Computed values

Crystal & Symmetry & System & Theory & Theoretical energy gap [eV] & measured \\
\hline
AuIn & P6$_3$/mmc, #194 & - & TM & 0.0 & AuIn (phase not stated): band gap = 0 eV (a metal, no gap) \\
wurtzite CdS & P6$_3$mc, #186 & - & HSE & 2.0 & band gap = 2.4 eV (bulk) \\
CsZnAs & Cmcm & - & rSCAN & 0.7 & - \\
AgCuIn$_2$Te$_4$ & I$\bar{4}$2m, #121 & +2% (001) biaxial strain, out-of-plane dimension fixed & DFT-LDA & 0.0 & - \\